{"formula": "h-boron nitride", "sg": "P6₃/mmc", "case": "nitrogen-on-boron antisite defect next to a nitrogen-on-boron antisite defect (N_B–N_B), at the measured lattice, charge -1, spin 1/2, about C1 symmetry, nucleus: B with 3 N at 1.45 to 1.48 Å, 2.49 Å from the atom with the most spin", "xc": "HSE06", "remark": "a lower, rearranged state exists; in a test radical the isotropic part was over 25% off the all-electron value", "¹¹B Fermi contact term A_iso [MHz]": 10.3, "axial part b of the boron-11 hyperfine tensor (where A∥ = a + 2b) [MHz]": 2.30}